Formula  Case  Method  Remark  Isotropic part of the ⁸⁹Y hyperfine tensor [MHz]  Anisotropic ⁸⁹Y hyperfine parameter b (A∥ = a + 2b) [MHz]
cubic yttrium oxide  Cl-for-O substitution (Cl_{O}), charge 0, spin 1/2, about C1 symmetry, nucleus: Y with 6 O at 2.24 to 2.38 Å, 3.65 Å from the atom with the most spin  DD-PBE0 on HSE06 geometries  hardly checked against measurements for such a metal; the orbital term is left out, and may be large; the isotropic part lacks core polarization  -16.0  -2.53